At the r²SCAN level, 197Au Mössbauer spectroscopy of orthorhombic MgAu$_2$In (space group Pmmn) shows a QS(Au) of 0.25 mm/s, a gold electric field gradient (V$_{zz}$) of 2.34 ×10²¹ V/m² and a η$_Q$(Au) of 0.19.
At the r2SCAN + spin-orbit coupling level, tetragonal VCo$_2$Al$_3$ (space group P4/mmm) shows a magnetic anisotropy constant K of 0.34 MJ/m³ and an anisotropy energy E$_{ani}$ of 0.053 meV per magnetic atom.
At the r2SCAN shifted to the HSE06 gap level, Ca13Sc6F43 (space group R3) shows a direct optical absorption onset E$_{onset}$ at 10 μm⁻¹ of 0.78 eV.
At the r²SCAN level, 193Ir Mössbauer spectroscopy of tetragonal LaRuIrB$_2$ (space group I-4m2) shows a QS(Ir) of 6.48 mm/s, an iridium electric field gradient (V$_{zz}$) of 42.0 ×10²¹ V/m² and a η$_Q$(Ir) of 0.00.
According to r2SCAN+rVV10, C2/m Ni3Sn4(100) on I-42m Cu2ZnGeS4(001) has an interface dipole Δ of 0.04 eV.
At the r2SCAN with HSE06 band edges level, V$_{O}$ in orthorhombic Hf$_3$O$_3$N$_2$ (space group Cmcm) (at (0, 0.04, 0.12), Wyckoff 8f) (remark: further charges may be stable) shows a (-/2-) defect level below the bottom of the conduction band of 0.13 eV.
According to r²SCAN, 197Au Mössbauer spectroscopy of orthorhombic Ba$_2$AuGe (space group Cmcm) has a QS(Au) of 1.05 mm/s, a gold electric field gradient (V$_{zz}$) of 9.67 ×10²¹ V/m² and a η$_Q$(Au) of 0.36.
At the r2SCAN + spin-orbit coupling level, rhombohedral Zr$_3$Fe$_8$Al (space group R3m) shows a magnetic anisotropy constant K of -0.11 MJ/m³ and an anisotropy energy E$_{ani}$ of -0.014 meV per magnetic atom.